Computed values

Crystal & Case & Method & Remark & Result \\
\hline
TaCl$_5$ adsorbed on an amorphous Al$_2$O$_3$ surface carrying 7.2 F per nm² & 0.90 intact molecules per nm² & r2SCAN+rVV10 & one small patch, and a learned potential made the glass; the surface is metastable, as it has a lower form; a bond of the surface opens & min. d(Cl–Al), adsorbate Cl to surface Al 2.19 angstrom; min. d(Ta–O), adsorbate Ta to surface O 1.86 angstrom; largest Δr(Ta–Cl) upon adsorption 0.404 angstrom \\
atomic Cl adsorbed on Al-terminated θ-CuAl2(001) precovered with 13.7 O per nm² & lateral cell area: 1.46 nm² & rev-vdW-DF2 & the surface itself rearranges; the layer rearranges into a lower form than its reference; the layer has a lower arrangement that the search missed; may include a further rebuilding of the surface & minimum bond length from adsorbed-species chlorine to surface aluminum 2.36 angstrom \\